DFT results

cleavage of chlorine from surface-bound SiBr2Cl2, with SiBr2Cl and Cl both staying adsorbed, on NbSi2(10-12) terminated by silicon by optB88-vdW//rev-vdW-DF2 (remark: not checked against measurements) => Δ_rE for separately adsorbed species -1.22 eV
otherwise saturated H/Si(001)-(2×1) surface, reaction F* + H* → HF(g) (recombinative desorption) at the two atoms of one dimer (Si-F and Si-H), 2.36 nm² supercell by rev-vdW-DF2//r2SCAN+rVV10 (remark: not checked against measurements) => reaction energy to the separated products 2.95 eV, reaction energy (to the adsorbed products, before desorption) 2.67 eV, ΔE_des (gaseous product) 0.28 eV
amorphous-phase GeS2, reaction Ge-S + HF → Ge-F + H-S of one molecule with one Ge-S bond, on average for 3 bonds taken as representative by rev-vdW-DF2 on r2SCAN+rVV10 geometries (remark: the same calculation in r2SCAN+rVV10 missed its lab check on reaction energies; a learned potential made the glass) => net reaction energy E_rxn (reference: molecule in vacuum and empty glass matrix, negative values favorable) 0.00 eV
the reaction SiF2CH3* → SiFCH3* + F* on Mo(110) by optB88-vdW//rev-vdW-DF2 (remark: not checked against measurements) => Δ_rE for separately adsorbed species 0.26 eV
otherwise uncovered (11-20) surface of AlN, reaction H* + H* → H2(g) (recombinative desorption) at two bonded surface atoms (Al-H and N-H), 1.07 nm² surface cell by ωB97M-V//r2SCAN+rVV10 (remark: not checked against measurements) => reaction energy to the separated products 0.93 eV, ΔE_r to the adsorbed product state, prior to desorption 0.69 eV, energy required to desorb the gaseous product 0.24 eV
bare C54-phase TiSi2(001), reaction MoO2Cl2 → MoOCl2* + O* at a full inhibitor layer of ethanol (bound by EtOH → C2H5O* + H*; 5.1 per nm²), 1.57 nm² supercell by r2SCAN+rVV10 (remark: not checked against measurements; the inhibitors move aside, over an unknown barrier; the slab has a lower form) => ΔE_rxn (separated reactants → adsorbed products) -2.13 eV
decomposition of adsorbed cyclo[CH2CH2CH2CHCH2CH2CHCH] to adsorbed 1,5-cyclooctadiene and adsorbed H on Rh(211), cod: 1,5-cyclooctadiene by r2SCAN+rVV10//rev-vdW-DF2 (remark: not checked against measurements; the slab's lower magnetic state isn't used) => Δ_rE for separately adsorbed species -0.50 eV
amorphous TiO2 with 4.1 OH per nm², reaction MoCl5 → MoCl4* + Cl* at a full inhibitor layer of acetylacetone (enol) (bound by Hacac + OH* → C5H7O2* + H2O; 2.0 per nm²), 1.46 nm² cell by r2SCAN+rVV10 (remark: not checked against measurements; in the adsorbed product the ligand only bridges to the surface; one patch of a glass that a learned potential made) => ΔE_rxn (separated reactants → adsorbed products) -1.24 eV